formula	symmetry	system	theory	remark	substitutional energy [eV]
ordered Cd$_{0.25}$Zn$_{0.75}$Se	Amm2, No. 38	substitutional Br on the Se site (next to 2 Cd and 2 Zn), sublattice concentration 1/16	DFT-HSE06	doubtful: it includes the strain energy of another functional's geometry	1.52